Computed values

Formula; Case; Functional; Remark; Result
the reaction CH2C(O)CHC(CH2)O* + O* → CH2C(O)CHC(CH)O* + OH* on Pt(111); -; harmonic transition-state theory on optB88-vdW//rev-vdW-DF2; the same calculation in rev-vdW-DF2 missed its lab check on barriers; "log10 of the forward rate constant in s⁻¹ at 200 °C, per site at unit coverages -3.2; log10 of the forward rate constant in s⁻¹ at 300 °C, per site at unit coverages -0.4; log10 of the forward rate constant in s⁻¹ at 400 °C, per site at unit coverages 1.6; log10 of the backward rate constant in site⁻¹ s⁻¹ at 300 °C and unit coverages 0.5"
dissociation of adsorbed SiHF3 into adsorbed SiHF2 and adsorbed F on the Si-terminated (021) surface of ZrSi2 (c < a < b setting); -; harmonic transition-state theory on RPBE//rev-vdW-DF2; DFT didn't follow the whole path; "log10 of the forward rate constant in s⁻¹ at 200 °C 1.7; log10 of the forward rate constant in s⁻¹ at 300 °C 3.3; log10 of the forward rate constant in s⁻¹ at 400 °C 4.4; log10 of the backward rate constant in site⁻¹ s⁻¹ at 300 °C and unit coverages 1.5; log₁₀ of the surface reaction probability per collision from the gas phase at 300 °C -12.7"
reaction MoO2(acac)2* → MoO2(acac)* + acac* on Mo(321) precovered with 16.2 B per nm²; 1.67 nm² cell, acac: acetylacetonate; harmonic transition-state theory on r2SCAN+rVV10//rev-vdW-DF2; "the same calculation in rev-vdW-DF2 missed its lab check on clean surfaces' barriers; the barrier may be too high, as the path starts above the reactants' lowest state; may be too fast, as any rise to the separated fragments isn't counted"; "log10 of the forward rate constant in s⁻¹ at 200 °C -7.9; log10 of the forward rate constant in s⁻¹ at 300 °C -4.3; log10 of the forward rate constant in s⁻¹ at 400 °C -1.8; log₁₀ of the surface reaction probability per collision from the gas phase at 300 °C 0.0"
RhCl3* scission to RhCl2* + Cl* on Si-terminated RhSi (011) (MnP structure type, axis convention b < a < c) precovered by 20.2 Rh nm⁻²; surface cell area 1.58 nm²; harmonic transition-state theory on r2SCAN+rVV10//rev-vdW-DF2; "the same calculation in rev-vdW-DF2 missed its lab check on clean surfaces' barriers; an adsorbed state may be short-lived; it may split as it lands; the saddle is mainly another motion than the bond's breaking; may be too fast, as any rise to the separated fragments isn't counted"; "log10 of the forward rate constant in s⁻¹ at 200 °C 10.3; log10 of the forward rate constant in s⁻¹ at 300 °C 10.7; log10 of the forward rate constant in s⁻¹ at 400 °C 11.0"
reaction Rh(CH2CHCHCH2)(Cp)* → Rh(CH2CHCCH2)(Cp)* + H* on Rh(111); -; harmonic transition-state theory on r2SCAN+rVV10//rev-vdW-DF2; "the same calculation in rev-vdW-DF2 missed its lab check on barriers; an adsorbate's ring lies on the surface, and has nearly left its metal; the slab's lower magnetic state isn't used"; "log10 of the forward rate constant in s⁻¹ at 200 °C 7.5; log10 of the forward rate constant in s⁻¹ at 300 °C 8.3; log10 of the forward rate constant in s⁻¹ at 400 °C 8.9"
reaction Ru(CH3)Cp(CO)2* → Ru(CH3)(CO)2* + (Cp)* on Ru(0001) precovered with 7.5 NH per nm²; surface cell area 1.59 nm²; harmonic transition-state theory on r2SCAN+rVV10//rev-vdW-DF2; "the same calculation in rev-vdW-DF2 missed its lab check on clean surfaces' barriers; the layer has a lower arrangement that the search missed; DFT didn't follow the whole path; an earlier saddle may be higher; may be too fast, as any rise to the separated fragments isn't counted"; "log10 of the forward rate constant in s⁻¹ at 200 °C -5.5; log10 of the forward rate constant in s⁻¹ at 300 °C -2.3; log10 of the forward rate constant in s⁻¹ at 400 °C 0.0; log10 γ (reaction probability per gas-phase collision with the surface, no blocking by the layer, 300 °C) 0.0"
surface reaction SiH3N(CH3)2_ad → SiH2N(CH3)2_ad + H_ad on Si-terminated TaSi2(10-12) in the presence of 7.9 coadsorbed Cl per nm²; surface cell area 1.53 nm²; harmonic transition-state theory on rev-vdW-DF2; "this method missed its lab check on clean surfaces' barriers; the surface itself rearranges; the layer rearranges into a higher form than its reference, and a lower one may exist; an adsorbed state may be short-lived; it may split as it lands; the layer has a lower arrangement that the search missed; may include a further rebuilding of the surface; may be too fast, as any rise to the separated fragments isn't counted"; "log10 of the forward rate constant in s⁻¹ at 200 °C 12.6; log10 of the forward rate constant in s⁻¹ at 300 °C 12.7; log10 of the forward rate constant in s⁻¹ at 400 °C 12.9"
reaction Cu(P(CH3)3)(Cp)* + H* → Cu(P(CH3)3)* + CpH* on Al/Cu-terminated θ-CuAl2(101); -; harmonic transition-state theory on rev-vdW-DF2; "this method missed its lab check on barriers; a bond is so stretched that an adsorbate may be little more than its pieces; only an estimate, as no saddle converged"; "log10 of the forward rate constant in s⁻¹ at 200 °C, per site at unit coverages 5.0; log10 of the forward rate constant in s⁻¹ at 300 °C, per site at unit coverages 6.4; log10 of the forward rate constant in s⁻¹ at 400 °C, per site at unit coverages 7.3"